Task: estimate the HSE06 hybrid DFT result for Ni on Si's site in Si2ON2 [Cmc21] (remark: further charges may be stable).
Answer: ZPL (h⁺ capture at q = -2) 3.34 eV, Franck–Condon relaxation energy on hole trapping by the -2 charge state 0.90 eV, mean phonon energy E_ph for capture of a hole by the -2 charge state 94 meV, lower bound on the electron–phonon coupling strength (Huang–Rhys S) for hole capture at defect charge -2 9.6, classical hole capture barrier from the configuration coordinate diagram (initial charge -2) 1.65 eV and E_em (radiative h⁺ capture, initial charge -2) 2.44 eV

Q: What does r2SCAN with HSE06 band edges give for the Li_Mg defect in ordered Mg0.5Zn0.5O [Pmc2_1, orthorhombic] (remark: further charges may be stable)?
A: The zero-phonon line for electron capture in charge state 0 is 2.65 eV, the relaxation energy for electron capture in charge state 0 is 0.83 eV, the mean energy of the phonons coupled to electron capture by a center of charge 0 is 54 meV, the lower bound on the HR factor for electron capture at charge 0 is 15.3, the classical electron capture barrier for charge state 0 is 1.00 eV and the peak emission energy E_em for electron capture at charge 0 (if radiative) is 1.82 eV.

Task: estimate the r2SCAN with HSE06 band edges result for the Li_i defect in Li8Nb2O9 [P-1, triclinic] (remark: further charges may be stable).
Answer: ZPL (h⁺ capture at q = 0) 4.25 eV, Franck–Condon relaxation energy on hole trapping by the 0 charge state 0.92 eV, mean phonon energy E_ph for capture of a hole by the 0 charge state 89 meV, lower bound on the electron–phonon coupling strength (Huang–Rhys S) for hole capture at defect charge 0 10.3, classical hole capture barrier from the configuration coordinate diagram (initial charge 0) 3.04 eV and E_em (radiative h⁺ capture, initial charge 0) 3.34 eV

Q: What does r2SCAN with HSE06 band edges give for the As_S defect in Ag3PS4 [Pmn2_1, orthorhombic] (Wyckoff position 4b at (0.22, 0.66, 0.57)) (remark: further charges may be stable)?
A: The ZPL (h⁺ capture at q = -1) is 1.12 eV, the Franck–Condon relaxation energy on hole trapping by the -1 charge state is 0.25 eV, the mean phonon energy E_ph for capture of a hole by the -1 charge state is 32 meV, the classical hole capture barrier from the configuration coordinate diagram (initial charge -1) is 0.77 eV, the E_em (radiative h⁺ capture, initial charge -1) is 0.87 eV and the emission FWHM at 300 K for hole capture in charge state -1 is 0.28 eV.

Task: estimate the r2SCAN+rVV10 with HSE06 band edges result for Eu on Ag's site in AgGaSiSe4 [I-4].
Answer: ZPL (h⁺ capture at q = -1) 1.81 eV, Franck–Condon relaxation energy on hole trapping by the -1 charge state 0.59 eV, mean phonon energy E_ph for capture of a hole by the -1 charge state 18 meV, lower bound on the electron–phonon coupling strength (Huang–Rhys S) for hole capture at defect charge -1 32.4, classical hole capture barrier from the configuration coordinate diagram (initial charge -1) 0.63 eV and E_em (radiative h⁺ capture, initial charge -1) 1.22 eV

Task: estimate the r2SCAN+rVV10 with HSE06 band edges result for the V_Te defect in Ba2OTe [P4/nmm, tetragonal].
Answer: ZPL (h⁺ capture at q = +1) 1.45 eV, Franck–Condon relaxation energy on hole trapping by the +1 charge state 0.48 eV, mean phonon energy E_ph for capture of a hole by the +1 charge state 23 meV, lower bound on the electron–phonon coupling strength (Huang–Rhys S) for hole capture at defect charge +1 20.6, classical hole capture barrier from the configuration coordinate diagram (initial charge +1) 0.50 eV and E_em (radiative h⁺ capture, initial charge +1) 0.98 eV

Q: What does r2SCAN with HSE06 band edges give for the Al_Si defect in BaSi7N10 [Pc, monoclinic] (site at 0.11 0.38 0.36, multiplicity 2, Wyckoff letter a) (remark: further charges may be stable)?
A: The zero-phonon line for electron capture in charge state 0 is 4.02 eV, the relaxation energy for electron capture in charge state 0 is 0.89 eV, the mean energy of the phonons coupled to electron capture by a center of charge 0 is 76 meV, the classical electron capture barrier for charge state 0 is 2.75 eV, the peak emission energy E_em for electron capture at charge 0 (if radiative) is 3.13 eV and the 300 K emission peak width (FWHM) for capture of a CBM electron by the 0 charge state is 0.65 eV.

Task: estimate the r2SCAN with HSE06 band edges result for the N_O defect in thortveitite (Sc2Si2O7) (lattice site 4i, frac. coords [0.39, 0, 0.72]) (remark: further charges may be stable).
Answer: zero-phonon line for electron capture in charge state 0 3.43 eV, relaxation energy for electron capture in charge state 0 1.42 eV, mean energy of the phonons coupled to electron capture by a center of charge 0 73 meV, lower bound on the HR factor for electron capture at charge 0 19.6, classical electron capture barrier for charge state 0 0.71 eV and peak emission energy E_em for electron capture at charge 0 (if radiative) 2.01 eV

Q: What does r2SCAN with HSE06 band edges give for the Ca_Zr defect in Ca2Zr3O8 [C2/m, monoclinic] (site at 0 0 0, multiplicity 2, Wyckoff letter a) (remark: further charges may be stable)?
A: The zero-phonon line for electron capture in charge state -1 is 4.00 eV, the relaxation energy for electron capture in charge state -1 is 1.27 eV, the mean energy of the phonons coupled to electron capture by a center of charge -1 is 51 meV, the lower bound on the HR factor for electron capture at charge -1 is 25.1, the classical electron capture barrier for charge state -1 is 1.47 eV and the peak emission energy E_em for electron capture at charge -1 (if radiative) is 2.73 eV.

Task: estimate the r2SCAN with HSE06 band edges result for the Eu_Y defect in Y2Mo3O12 [P-42_1m, tetragonal].
Answer: ZPL (h⁺ capture at q = -1) 3.63 eV, Franck–Condon relaxation energy on hole trapping by the -1 charge state 0.54 eV, mean phonon energy E_ph for capture of a hole by the -1 charge state 75 meV, lower bound on the electron–phonon coupling strength (Huang–Rhys S) for hole capture at defect charge -1 7.1, classical hole capture barrier from the configuration coordinate diagram (initial charge -1) 4.46 eV and E_em (radiative h⁺ capture, initial charge -1) 3.09 eV

Q: What does DD-RSH-CAM give for interstitial Li in LiTa3O8 [C2/c] (remark: further charges may be stable)?
A: The ZPL (h⁺ capture at q = 0) is 5.67 eV, the Franck–Condon relaxation energy on hole trapping by the 0 charge state is 0.72 eV, the mean phonon energy E_ph for capture of a hole by the 0 charge state is 101 meV, the lower bound on the electron–phonon coupling strength (Huang–Rhys S) for hole capture at defect charge 0 is 7.1, the classical hole capture barrier from the configuration coordinate diagram (initial charge 0) is 8.55 eV and the E_em (radiative h⁺ capture, initial charge 0) is 4.95 eV.

Q: What does r2SCAN with HSE06 band edges give for the V_Ga defect in Ga2AlN3 [Imm2, orthorhombic]?
A: The zero-phonon line for electron capture in charge state 0 is 1.93 eV, the relaxation energy for electron capture in charge state 0 is 0.34 eV, the mean energy of the phonons coupled to electron capture by a center of charge 0 is 65 meV, the lower bound on the HR factor for electron capture at charge 0 is 5.3, the classical electron capture barrier for charge state 0 is 1.82 eV and the peak emission energy E_em for electron capture at charge 0 (if radiative) is 1.58 eV.